Simulation summary

formula  method  remark  bond dissociation energy at 0 K [eV]
gas-phase dissociation PH2Et → PHEt + H  ωB97M-V//ωB97X-D3(BJ)  not checked against measurements  3.47
gas-phase dissociation Sn(NEtMe)3 → Sn(NEtMe)2 + NEtMe  r2SCAN-D4//ωB97X-D3(BJ)  not checked against measurements  0.76
the gas-phase dissociation GeF4(NMe3) → GeF3(NMe3) + F  B2GP-PLYP-D3(BJ)//ωB97X-D3(BJ)  not checked against measurements  5.30
the gas-phase dissociation GeCl2(PMe3) → GeCl(PMe3) + Cl  B2GP-PLYP-D3(BJ)//ωB97X-D3(BJ)  not checked against measurements  3.96